Calculated properties

crystal, symmetry, case, theory, result
BaLaZn2Ge2, P-3m1, -, r²SCAN, out-of-plane (c-axis) ρλ product 110.9 10⁻¹⁶ Ω m²
MgCd2S3, P-3m1, +1.5% biaxial strain in the (0001) plane, PET-MAD-S 1.6 (machine-learned potential), V/N 19.7 Å^3/atom